wurtzite Zn0.67Mg0.33O with Sn on 2.08% of the cation sites and compensating vacancies on 2.08% of the cation sites, stress-free, one quasi-random Zn30Mg16SnO48 cell, uniform polarization reversal through the layered hexagonal structure | r2SCAN (remark: the same calculation in r2SCAN+rVV10 missed its lab check; real films switch at far lower fields) | forward intrinsic coercive field (maximum-slope estimate from the switching path) 6.0 MV/cm | intrinsic E$_{c}$ from the steepest slope of the path (backward) 7.1 MV/cm
w-Al$_{0.67}$Sc$_{0.33}$N:La with La at 16.7% of cation sites, stress-free, one quasi-random Al24Sc16La8N48 cell, uniform polarization reversal through the layered hexagonal structure | PBEsol (remark: the same calculation in r2SCAN+rVV10 missed its lab check; real films switch at far lower fields) | forward intrinsic coercive field (maximum-slope estimate from the switching path) 19.6 MV/cm | intrinsic E$_{c}$ from the steepest slope of the path (backward) 21.4 MV/cm